Simulation summary

Crystal; Space group; Case; Method; Remark; Result; measured
Ga4Se3S; P3m1, trigonal; -; HSE06@PBE; -; "theoretical max. energy gap near EF 1.635 eV; theoretical HOMO-LUMO gap 1.635 eV"; -
HfO2; P42/nmc; (100) surface, 7.1 Å film; rSCAN; doubtful: it includes the strain energy of another functional's geometry; surface energy per unit area 1.3 J/m2; -
InGa2PAs2; I-4m2, tetragonal; -; PBEsol; -; minimum optical phonon frequency ω_min at the Γ point (imaginary modes negative) 54.79 cm-1; -
HfTa2Si6(001) surface; C222, orthorhombic; 6.6 Å thick; PET-MAD-S 1.6 (machine-learned potential); -; surface energy per unit area 2.3 J/m2; -
GeSi4C(11-20) surface; P3m1, trigonal; 5.5 Å thick; PBEsol; -; surface energy per unit area 1.1 J/m2; -
SnTiO4; P312; -; LDA+U; doubtful: it relaxed to a cell whose proportions differ from the given one's by over 8%; effective mass of electrons 1.51 mₑ; -
rock-salt sodium fluoride(110) surface; Fm-3m, cubic; 11.3 Å thick; GLLB-SC; -; theoretical minimum direct band gap 12.06 eV; bulk NaF (NaCl structure, Fm-3m): band gap 11.6 eV
orthorhombic copper germanium selenide(010) surface; -; 17.8 Å thick; LDA; doubtful; near-Fermi-level density of states (DOS, window half-width ≈ 0.2 eV) 0.157 states/eV per atom; -
TiGeSi; F222; (110) surface, 6.3 Å film; PBEsol; -; theoretical band-gap energy 0.0 eV; -
TaMoS4; P-6m2, hexagonal; neutral S vacancy (next to 3 Ta), relative to the pure elements, supercell of 24 atoms; optB88-vdW; doubtful: it includes the strain energy of another functional's geometry; formation energy 3.0 eV; -
WTi7N8; P-3m1, trigonal; neutral Ti vacancy (site 1 of 3), simulation box of 32 atoms; r²SCAN; -; near-Fermi-level density of states (DOS, window half-width ≈ 0.4 eV) 0.464 states/eV per atom; -
HInO2; Pmn21; (100) surface, 5.0 Å film; r²SCAN; -; surface energy per unit area 1.5 J/m2; -